1. Pb4Sn4Se5STe2 (space group Fmm2): r2SCAN calculated Eg 0.00 eV
2. rhombohedral lithium niobite (space group R3m, #160), Mo substituting for Nb, substitution level 1/13: PBEsol energy of substitution 3.02 eV
3. (010)-oriented monoclinic La3Rh2In3 surface (space group C2/m, #12), film thickness 7.2 Å: HSE06 work function φ 3.33 eV
4. orthorhombic Ag5Se2S (space group Imm2, #44): OFR2 N(E) within ~0.2 eV of EF 0.515 states/eV per atom
5. (100)-oriented tetragonal SrCuPtGe2 surface (space group I-4m2, #119), film thickness 8.6 Å: r2SCAN N(E) within ~0.2 eV of EF 0.417 states/eV per atom
6. Zr4IrPt (space group P4/mcc), (101) surface, 4.2 Å film: optB88-vdW work function φ 3.16 eV
7. B3 beryllium selenide: PBEsol+SOC calculated largest Eg near the Fermi energy 2.350 eV, calculated energy gap between occupied and unoccupied states 2.350 eV; vs observed: band gap = 4.0 eV
8. (100)-oriented orthorhombic Zn3SSeTe surface (space group Imm2, #44), film thickness 4.0 Å: PBEsol surface energy σ 0.32 J/m2